First-principles data

compound; case; theory; spin population summed over all Fe atoms [electrons]; spin population summed over all Ga atoms [electrons]; spin population summed over all Ge atoms [electrons]; spin population summed over all N atoms [electrons]
wurtzite GaN; Fe–Ge complex (Fe_Ga–Ge_Ga), charge +1, spin 5/2, about Cs symmetry; PBEsol on HSE06 geometries; 3.83; 0.17; 0.01; 0.99